First-principles data

1. Ge_ad on free-standing ML 2H-WSe₂: HSE06 (remark: such sites, shapes and spins missed their lab check) net spin moment (charge -1) 1 μB, distance from the Ge atom to its nearest neighbour, Se (charge -1) 2.47 Å, height of the Ge atom above the sheet's outer atomic plane (charge -1) 2.42 Å, Bader charge of the Ge atom (charge -1) 0.03 e
2. an O vacancy with added F near the interface of SiO2 on the polar faces of 4H-SiC, 0.9 Å into the amorphous SiO2 from interface 1, the Si face, (0001), of 4H-SiC against SiO2: HSE06 (remark: one site in one model) net spin moment (charge state +1) 0.00 μB, length of the F atom's shortest bond, to Si (charge state +1) 1.694 Å, intrinsic atomic orbital (IAO) charge of the F atom (charge state +1) -0.45 e
3. interstitial O near the a-HfO₂/a-InGaZn₄O₇ interface, defect 7.1 Å deep in amorphous InGaZn₄O₇ from interface 1, attached to 1 In, 1 O and 1 Zn when its charge is 0, to 1 Ga, 1 In and 1 Zn when it is -2: HSE06 (remark: one site in one model) net spin moment (charge state 0) 0.00 μB, length of the O atom's shortest bond, to O (charge state 0) 1.456 Å, intrinsic atomic orbital (IAO) charge of the O atom (charge state 0) -0.58 e
4. near-interface oxygen vacancy in a-SiO₂/a-InGaZnO₄, structural model 2, at a depth of 6.4 Å in amorphous InGaZnO₄ from interface 2, with 2 Ga, 1 In and 1 Zn nearest neighbors: HSE06 (remark: one site in one model) net spin moment (charge state 0) 0.00 μB, shortest distance across the vacancy, Ga-In (charge state 0) 2.74 Å